{"formula": "InI", "case": "two-dimensional crystal, ε_yy = +1%, other strain components zero, y in-plane and ⊥ shortest lattice vector", "xc": "DFT (PBE)", "remark": "doubtful", "direction-averaged hole mass m_h (harmonic mean) [mₑ]": 0.285}
{"formula": "Na2O", "sg": "Fm-3m", "case": "+3% shear strain between [001] and [110]", "xc": "DFT (PBEsol)", "remark": "doubtful", "direction-averaged hole mass m_h (harmonic mean) [mₑ]": 1.342}
{"formula": "SnGeO4", "sg": "Pmn21", "case": "-1% biaxial strain in the (010) plane", "xc": "DFT (PBE)", "direction-averaged hole mass m_h (harmonic mean) [mₑ]": 1.876, "strain energy [meV per atom]": 1.900, "⟨σ_∥⟩ (tension positive) [GPa]": -2.626}
{"formula": "In2GaAlO6", "sg": "P-6m2", "xc": "PBEsol+D3", "direction-averaged hole mass m_h (harmonic mean) [mₑ]": 1.706, "Voigt–Reuss–Hill shear modulus [GPa]": 79.49, "Hill Young's modulus E_H [GPa]": 208.7, "elastic tensor component C11 [GPa]": 273.4, "elastic tensor component C12 [GPa]": 149.6}
{"formula": "Sc4InN5", "sg": "Immm", "case": "+1.2% uniaxial strain along [001]", "xc": "DFT-LDA", "direction-averaged hole mass m_h (harmonic mean) [mₑ]": 0.459, "strain energy [meV per atom]": 1.641, "stress along the uniaxial loading direction (positive for tension) [GPa]": 4.262}
{"formula": "GeSi5", "sg": "Pmma", "case": "-1.6% [010] uniaxial strain", "xc": "GLLB-SC", "direction-averaged hole mass m_h (harmonic mean) [mₑ]": 0.218}
{"formula": "PbCu4P10", "sg": "R3m", "xc": "DFT (PBEsol)", "remark": "doubtful: the gap is so narrow that the bands may be inverted", "direction-averaged hole mass m_h (harmonic mean) [mₑ]": 0.372}
{"formula": "KScZr2O6", "sg": "P4/mmm", "xc": "r2SCAN meta-GGA", "direction-averaged hole mass m_h (harmonic mean) [mₑ]": 1.306}
{"formula": "LuLaO3", "sg": "P3m1", "xc": "r2SCAN meta-GGA", "remark": "doubtful", "direction-averaged hole mass m_h (harmonic mean) [mₑ]": 1.186}
{"formula": "SnGeSiSe6", "sg": "P2", "xc": "DFT (PBEsol)", "remark": "doubtful", "direction-averaged hole mass m_h (harmonic mean) [mₑ]": 0.234}
{"formula": "GeSi2O6", "sg": "C222", "case": "uniaxial ε_[001] = +1.6%, ε_⊥ = 0", "xc": "DFT (PBE)", "remark": "doubtful: the differences between the cells may be largely numerical noise or rounding", "direction-averaged hole mass m_h (harmonic mean) [mₑ]": 2.961}
{"formula": "HfSi5C6", "sg": "P3m1", "xc": "r²SCAN+rVV10", "direction-averaged hole mass m_h (harmonic mean) [mₑ]": 0.746}
{"formula": "WMo3Te8", "sg": "P-6m2", "case": "+2% uniaxial strain along [0001]", "xc": "rev-vdW-DF2", "direction-averaged hole mass m_h (harmonic mean) [mₑ]": 0.646, "strain energy [meV per atom]": 1.103, "stress along the uniaxial loading direction (positive for tension) [GPa]": 0.744}
{"formula": "TiZrSr2O6", "sg": "I4/m", "case": "-1.5% [110] uniaxial strain", "xc": "DFT (PBEsol)", "remark": "doubtful", "direction-averaged hole mass m_h (harmonic mean) [mₑ]": 2.127}
{"formula": "monoclinic HfO2", "sg": "P2_1/c", "case": "-4.5% biaxial (010) strain at constant perpendicular cell length", "xc": "DFT (PBE)", "direction-averaged hole mass m_h (harmonic mean) [mₑ]": 1.074, "⟨σ_∥⟩ (tension positive) [GPa]": -18.34}
{"formula": "MnTiSr2O6", "sg": "Fm-3m", "xc": "PBEsol+U", "remark": "not the ground state; doubtful", "direction-averaged hole mass m_h (harmonic mean) [mₑ]": 1.073}